{"compound": "Y27GeN26", "space_group": "Fm-3m", "method": "HSE", "volume per atom [Å³ per atom]": 15}
{"compound": "SiAs4Se8", "space_group": "P-1", "system": "neutral Se vacancy, Se-rich", "method": "r²SCAN+rVV10", "E_form [eV]": 0.3}